one O atom on free-standing graphene with a six-carbon vacancy (one hexagon) functionalized with 6 F atoms, one per rim carbon was studied in RPBE-D3(0) on r2SCAN+rVV10 geometries (remark: barely checked against measurements), where its binding energy E<sub>b</sub> at the lowest-energy site (with respect to the isolated atom, positive for binding) equals 2.63 eV, its E(adsorbed) − E(sheet) − ½E(O<sub>2</sub>), deepest site equals 0.26 eV and its change in adsorption energy from the pristine sheet to the deepest site, negative if more strongly bound equals -0.81 eV. O<sub>2</sub> as a molecular interstitial in an amorphous oxide with cation composition In:Zn = 1:1 (at a site beside a void where it rests at charge 0 as a triplet O2 molecule, with O bonded to Zn at 2.30 Å, In at 2.46 Å, and O bonded to Zn at 2.47 Å, Fermi level at the conduction band minimum, against O2 gas) was studied in HISS (remark: a learned potential made the glass; not checked against measurements, and a related check on crystals missed; without dispersion; one site in one model; includes a lasting rearrangement of the glass), where its charged-state formation energy (q = -2) equals -0.69 eV. Within r2SCAN+rVV10, the reaction N-SiH2(NEt2)* + NH3 + NH3 → N-SiH2(NH2)* + HNEt2 + NH3 (co-reactant's ligand exchange; following N-H* + SiH2(NEt2)2 → N-SiH2(NEt2)* + HNEt2; the grafted Si is bonded to one NH of the surface) on β-Si3N4(0001) with 6.0 NH2 and 6.0 NH per nm² (1.50 nm² cell) (remark: this method missed its lab check on barriers) is found to have a barrier height ΔE‡ referenced to the adsorbed reactant state of 1.13 eV, an E(TS) − E(separated reactants) of 0.43 eV and a reverse energy barrier from the product state before desorption of 1.05 eV. Within HSE06, N on O's site next to interstitial H in HfSiO4 (space group I41/amd) (in its lowest form at each charge) (remark: not checked against measurements) is found to have a transition level ε(2+/0) measured from the VBM of 1.18 eV, a pressure coefficient of the energy separation from the VBM up to the (+2/0) level of -5 meV/GPa and a pressure coefficient of E<sub>C</sub> − ε(+2/0) of 30 meV/GPa. the reaction Ir(MeCp)(chd)* → Ir(cyclo[C(CH2)CHCHCHCH])(chd)* + H* on Ir(111) (chd: 1,3-cyclohexadiene) was studied in harmonic transition-state theory on optB88-vdW//rev-vdW-DF2 (remark: the same calculation in rev-vdW-DF2 missed its lab check on barriers; an adsorbate's ring lies on the surface, and has nearly left its metal), where its log10 of the reverse rate coefficient in s⁻¹ per surface site at 300 °C, for unit coverages of the reacting species equals -14.6. the Ge-Ge bond-breaking step in germanium etching by aqueous F⁻ (cluster model Ge(GeH<sub>3</sub>)(OH)F-GeH<sub>3</sub>) (with 3 extra explicit water molecules and 1 M etchant, via an associative route) was studied in ωB97M-V/SMD//B3LYP-D4 (remark: this method missed its lab check), where its electronic energy of the post-reactive complex measured from the reactants at infinite separation equals -64.3 kJ mol⁻¹. Within HSE06 on r2SCAN geometries, the recoil ejection of Sr from the surface of bare tetragonal SrTiO3(001), SrO-ended (kick along the outward normal to the Sr atom, which has 8 Sr-O bonds to the surface and lies 0.19 Å below the highest atom, 1.21 nm² cell at 0 K) (remark: not checked against measurements) is found to have an unrelaxed removal energy of neutral Sr (all atoms fixed) of 11.20 eV. Within HISS, Si on Al's site near the interface of amorphous Al2O3 on amorphous SiO2 (1.0 Å into the amorphous Al2O3 from interface 2, at a site bonded to 4 O) (remark: one site in one model; the glass itself may hold the carrier; the same calculation in HSE06 missed its lab check) is found to have a (+1/-1) charge transition level above the VBM of amorphous Al<sub>2</sub>O<sub>3</sub> of 6.33 eV. Within r2SCAN+rVV10, a Cl atom (in ClMoO2; bonded to Mo, and to Cu of the surface) of the adsorbed product of the step MoO2Cl2 → MoO2Cl* + Cl* on bare Cu(110) (coverage 0.93 per nm²) (remark: not fully relaxed in its magnetic state; the product may have lower forms) is found to have an internuclear distance of the chlorine-molybdenum bond of 2.37 Å, a chlorine–copper bond distance to the surface of 2.36 Å and a height above the topmost non-hydrogen atom of the adsorbate-free surface of 2.2 Å. Within LAK on r2SCAN geometries, an In atom (bonded to 6 O; to 5 O without the defect; 3.86 Å from the defect) at an O vacancy holding one H (charge +1; as H on metal; the missing O was bonded to 1 In and 2 Zn; nearest metals Zn at 1.9 Å, In at 1.9 Å, Zn at 1.9 Å, Ga at 3.5 Å and Ga at 3.7 Å) in amorphous In-Ga-Zn oxide (In:Ga:Zn = 1:2:1) (remark: such values missed their lab check, which had only other elements; a learned potential made the glass; includes a lasting rearrangement of the glass) is found to have a C_Q (e²qQ/h) of ¹¹⁵In of 184 MHz. A zirconium-for-gallium substitution in zinc-blende GaP (space group F-43m) (N↑ − N↓ equivalent to 1 μB at q = 0 and 2 μB at q = -1) was studied in r²SCAN (remark: such values missed their lab check), where its relaxation energy in charge state 0, from the equilibrium geometry of charge state -1 equals 0.07 eV, its S (q = 0, from the q = -1 geometry) equals 2.7, its effective mode energy in charge state 0, one-dimensional 0/-1 configuration coordinate equals 19 meV, its relaxation energy in charge state -1, from the equilibrium geometry of charge state 0 equals 0.07 eV, its S (q = -1, from the q = 0 geometry) equals 2.7 and its effective mode energy in charge state -1, one-dimensional 0/-1 configuration coordinate equals 19 meV. Within harmonic transition-state theory on r2SCAN+rVV10//rev-vdW-DF2, the reaction Ru(CH<sub>2</sub>CHCH<sub>2</sub>)<sub>2</sub>* + O* → Ru(CH<sub>2</sub>CHCH<sub>2</sub>)* + CH<sub>2</sub>CHCH<sub>2</sub>O* on the Ru(0001) surface (remark: the same calculation in rev-vdW-DF2 missed its lab check on barriers; the saddle is only one stage's, and another may be higher; a lower path, on which other bonds change too, may exist; the barrier may be far too high, as the path may not begin at the reactant's lowest pose; DFT didn't follow the whole path) is found to have a log10(k<sub>f</sub>/s⁻¹) at 200 °C, per site at unit coverages of -17.1, a log10(k<sub>f</sub>/s⁻¹) at 300 °C, per site at unit coverages of -11.6, a log10(k<sub>f</sub>/s⁻¹) at 400 °C, per site at unit coverages of -7.8 and a log10 of the reverse rate coefficient in s⁻¹ per surface site at 300 °C, for unit coverages of the reacting species of -2.5. F on N's site in BN (space group F-43m) (neutral) was studied in PBEsol (partly with r2SCAN force constants) + T-matrix (remark: not checked against measurements; from a small supercell, whose images affect the defect strongly; rough, as a distortion around the defect is nearly unstable), where its f<sub>res</sub>,min from the phonon scattering phase shifts, sharp or broad resonance equals 5.1 THz. Within r²SCAN, an O atom (of a hydroxyl; neighbours Zn at 2.00 Å (which has 5 O), Zn at 2.03 Å (4 O), Zn at 2.04 Å (3 O); H at 0.996 Å; 1.0 Å from the defect) at interstitial H (charge -1; as a hydroxyl; nearest metals Zn at 2.2 Å, Ga at 2.5 Å, Zn at 2.5 Å, Zn at 2.7 Å and Ga at 3.0 Å) in Ga-Zn-O in the amorphous phase (Ga:Zn at. ratio 1:1) (remark: such values missed their lab check; a learned potential made the glass; metals trap two of the electrons) is found to have an oxygen-17 quadrupolar coupling C_Q of -3.88 MHz and an electric-field-gradient (EFG) asymmetry η of 0.86. formation of cyclo[CH(SiH<sub>2</sub>)CHCHCHCH]* and H* from cyclo[CH(SiH<sub>3</sub>)CHCHCHCH]* on the Ti<sub>5</sub>Si<sub>3</sub>(0001) facet with Si/Ti termination was studied in RPBE//rev-vdW-DF2 (remark: the program warned about an electronic state; it probably has a faster way to split), where its forward activation barrier from the adsorbed reactant equals 0.56 eV and its apparent activation energy relative to the gas-phase reactant equals -1.08 eV. Within LAK with a full core hole on r2SCAN geometries, an O atom (of a hydroxyl; neighbours Ga at 1.95 Å (which has 5 O), In at 2.12 Å (6 O); H at 0.982 Å; 0.98 Å from the defect) at interstitial H (charge +1; as a hydroxyl; nearest metals Ga at 2.3 Å, Ga at 2.6 Å, In at 2.8 Å, Zn at 2.9 Å and In at 3.0 Å) in a-InGaZnO<sub>4</sub> obtained at a quenching rate of 3 K ps⁻¹ (spectral broadening 1 eV, measured ZnO peak used as the energy calibration standard) (remark: such values missed their lab check; a learned potential made the glass; includes a lasting rearrangement of the glass) is found to have an E<sub>onset</sub> (O K-edge, σ = 0.25 Mb) of 533.53 eV, a normalized first moment of the O K-edge XAS spectrum over 528–548 eV of 539.70 eV, an O K-edge XANES peak energy (peak 1 of 2) of 535.6 eV and an O K-edge XAS peak position (peak 2 of 2) of 538.4 eV. BAs (F-43m) with a substitutional silicon concentration of 1.1×10²¹ cm⁻³ (3.12% of the arsenic sublattice) (periodic dopants in the neutral charge state, lattice vectors of the r2SCAN-relaxed undoped host, spin-orbit effects omitted) was studied in HSE06 on r2SCAN geometries (remark: not checked against measurements), where its ΔE<sub>V</sub> on doping (host-core aligned) equals 0.150 eV, its retained spectral weight at the valence band maximum (VBM) equals 98 %, its atom-projected weight of Si at the valence band edge E<sub>V</sub> equals 2.5 %, its CBM shift upon doping, with host-core alignment equals 0.067 eV, its unfolded spectral weight of the conduction band minimum equals 99 % and its percentage contribution of silicon to the conduction band minimum (CBM) equals 1.0 %. Within B3LYP-D4/C-PCM, aqueous-phase scission of the silicon–oxygen bond in Si(OSiH<sub>3</sub>)(OH)<sub>2</sub>-OSiH<sub>3</sub> (a molecular model for SiO<sub>2</sub>) by the F⁻ ion (with 2 extra explicit water molecules and 1 M etchant, via an associative route) (remark: this method missed its lab check) is found to have a Gibbs free energy increase at 25 °C between the two points that define the ωB97M-V barrier of 62.8 kJ mol⁻¹. A fluorine-for-phosphorus substitution in InAl<sub>3</sub>P<sub>4</sub> (space group P-43m) (atomically ordered alloy) was studied in r2SCAN with HSE06 band edges, where its zero-phonon line (ZPL) for electron capture at q = +2 equals 1.37 eV, its reorganisation energy λ for electron capture by a centre of charge +2 equals 0.49 eV, its average phonon energy for electron capture in charge state +2 equals 18 meV, its lower bound on the HR factor for electron capture at charge +2 equals 26.7, its classical CC-diagram barrier to nonradiative electron trapping by a defect of charge +2 equals 0.40 eV and its spectral width of the emission at T = 300 K (e⁻ capture, initial q = +2) equals 0.38 eV. Within HSE06, an indium-for-hafnium substitution adjacent to a titanium-for-hafnium substitution in baddeleyite-type HfO<sub>2</sub> (charge 0, spin 1/2, about C1 symmetry, nucleus: Hf with 7 O at 2.04 to 2.21 Å, 2.21 Å from the atom with the most spin) (remark: a lower, rearranged state exists) is found to have a Voronoi atomic spin population ρ of -0.010 electrons, an atomic p spin population ρ<sub>p</sub> (PAW sphere) of -0.001 electrons and a d-projected spin magnetization within the atom's PAW sphere of -0.011 electrons. Within GGA-PBEsol, a-Ir<sub>30</sub>Ta<sub>45</sub>N<sub>25</sub> (formed by rapid cooling of the melt) (remark: a learned potential made the glass) is found to have a density of states at the Fermi level of 0.49 states/(eV atom). Within RPBE//rev-vdW-DF2, the reaction 7/3 Ti(C6H6)2(g) + 7 SiH2Cl2(g) → TiSi2(s) + 4/3 TiCl3(g) + 7/3 C6H6(g) + 5 SiCl2(g) + 7 C2H2(g) + 7 H2(g) (remark: this method missed its lab check, putting depositions too far uphill) is found to have a reaction energy without zero-point or thermal corrections of 18.59 eV, a Gibbs free energy of reaction at 200 °C and 1 bar partial pressure of each gas of 7.75 eV, a Gibbs free energy of reaction at 300 °C and 1 bar partial pressure of each gas of 5.73 eV and a Gibbs free energy of reaction at 400 °C and 1 bar partial pressure of each gas of 3.70 eV. An O atom (bonded to 3 Ga; 3.59 Å from the defect) at an O vacancy holding one H (charge +1; as H on metal; the missing O was bonded to 3 Ga; nearest metals Ga at 1.8 Å, Ga at 2.1 Å, Ga at 2.4 Å, Ga at 3.2 Å and Ga at 3.5 Å) in amorphous Ga<sub>2</sub>O<sub>3</sub> was studied in r²SCAN (remark: not checked against measurements; a learned potential made the glass; without the cell's charged background, about 0.2 eV higher per unit of positive charge; with the core hole its sign may differ), where its initial-state O 1s core-level binding energy shift relative to the O average in the defect-free film equals 0.73 eV and its initial-state O 1s core-level binding energy shift relative to the same atom in the defect-free structure equals 0.01 eV. Within rev-vdW-DF2, the elementary step SiIOH* → OH* + SiI* over Mo/Si-terminated MoSi<sub>2</sub>(110) (tetragonal phase) (remark: not checked against measurements) is found to have a reaction energy for separately adsorbed reactants and products of 0.18 eV.